{"compound": "hexagonal WN (10-10)", "space_group": "P63mc", "system": "film thickness 5.0 Å", "method": "PBE", "remark": "doubtful: it includes the strain energy of another functional's geometry", "surface formation energy [J/m2]": 1.06}
{"compound": "24R-SiC", "space_group": "R3m", "system": "In substituting for Si (site 7 of 8), 4.17% In", "observed": "undoped SiC (24R, R3m): band gap = 2.73 eV (8 K, exciton energy gap)", "method": "GFN1-xTB (tight binding)", "calculated largest E_g near the Fermi energy [eV]": 2.035, "calculated E_LUMO − E_HOMO [eV]": 0.000}